Zn$_{4}$PtLa$_{5}$ in P4/mmm, (101) face, 14.5 Å slab; vdW-DF2; work function Φ: 3.5 eV
Rh$_{2}$CaSi$_{2}$ in I4/mmm, (100) face, 6.1 Å slab; rVV10; work function Φ: 4.4 eV
NiPd$_{5}$ in P4/mmm, (110) face, 3.8 Å slab; GGA-PBEsol; work function Φ: 5.2 eV
Zn$_{3}$Pd$_{8}$P$_{2}$ in Cmmm, (010) face, 12.7 Å slab; GGA-PBEsol; work function Φ: 5.1 eV
UOSe (uranium oxyselenide) in P4/nmm, (100) face, 7.6 Å slab; MS0 (remark: doubtful); work function Φ: 4.2 eV
AgAu$_{2}$Nb in R3m, (11$\bar{2}$0) face, 7.3 Å slab; r²SCAN; work function Φ: 4.5 eV
SnAg$_{2}$ in I4/mmm, (100) face, 3.6 Å slab; HISS+SOC; work function Φ: 4.3 eV
AlNiPtMg in F$\bar{4}$3m, (110) face, 17.0 Å slab; r2SCAN+rVV10; work function Φ: 4.5 eV
Mo$_{4}$NbTa$_{2}$Ti in R$\bar{3}$m, (11$\bar{2}$0) face, 4.5 Å slab; r²SCAN; work function Φ: 4.6 eV
alpha″-Fe$_{8}$N, (101) face, 16.5 Å slab; r²SCAN; work function Φ: 4.7 eV
CoLaSr in Cmcm, (001) face, 7.9 Å slab; GGA-PBEsol; work function Φ: 2.4 eV
CuAgYLa in F$\bar{4}$3m, (110) face, 7.6 Å slab; r2SCAN+SOC; work function Φ: 3.0 eV
GdPdAl, (10-10) film, about 12 Å thick; GGA-PBEsol; work function Φ: 3.0 eV
InAgTi in P6$_{3}$/mmc, (11$\bar{2}$0) face, 7.0 Å slab; DFT-LDA; work function Φ: 4.8 eV
LaCo2AsN in Cmcm, (100) surface, 7.5 Å film; HSE (remark: doubtful); work function Φ: 3.6 eV
NiVGe in Pnma, (001) face, 10.5 Å slab; GGA-PBEsol; work function Φ: 4.5 eV
Al$_{4}$Cu$_{2}$Ir$_{2}$Ru in I$\bar{4}$m2, (100) face, 8.1 Å slab; HSE; work function Φ: 3.9 eV
W2Mo in I4/mmm, (001) surface, 9.4 Å film; r2SCAN+SOC; work function Φ: 4.1 eV
theta-Ga$_{2}$Cu, (001) face, 5.8 Å slab; GGA-PBEsol (remark: doubtful); work function Φ: 4.5 eV
Zn$_{4}$Ca$_{3}$ in Immm, (010) face, 6.6 Å slab; r2SCAN+rVV10; work function Φ: 3.2 eV
Ga$_{2}$Ag$_{3}$Sc$_{2}$ in Cmmm, (110) face, 12.0 Å slab; GGA-PBEsol (remark: doubtful: the differences between the cells may be largely numerical noise or rounding); work function Φ: 3.9 eV
AuHf$_{4}$GeN$_{2}$ in P$\bar{6}$m2, (11$\bar{2}$0) face, 6.4 Å slab; HSE; work function Φ: 3.6 eV
Au$_{3}$Ba$_{4}$, thin (10$\bar{1}$1)-oriented layer, thickness t ≈ 9 Å; HSE; work function Φ: 2.5 eV
TiNiAl6 in C2/m, (010) surface, 5.9 Å film; GGA-PBEsol; work function Φ: 4.4 eV
PtScY in P$\bar{6}$2m, (10$\bar{1}$0) face, 6.1 Å slab; HSE; work function Φ: 3.0 eV
Hf4TiZn5 in P4/mmm, (110) surface, 4.6 Å film; r²SCAN; work function Φ: 4.3 eV
MnFeHfSi2 in I-4m2, (100) surface, 3.7 Å film; GGA-PBEsol; work function Φ: 4.5 eV
In$_{3}$HfSc$_{2}$ in P4/mmm, (101) face, 12.2 Å slab; HSE12s; work function Φ: 3.7 eV
MoMgN$_{2}$ in P6$_{3}$/mmc, (11$\bar{2}$0) face, 7.2 Å slab; DFT-LDA; work function Φ: 4.0 eV
AgPt$_{5}$ in Cmmm, (010) face, 11.8 Å slab; HSE; work function Φ: 5.7 eV
PtGaSi, (101) film, about 10 Å thick (on the ordered crystal's own axes); GGA-PBEsol; work function Φ: 4.8 eV
Tl$_{2}$Pd in I4/mcm, (101) face, 6.5 Å slab; r²SCAN; work function Φ: 3.9 eV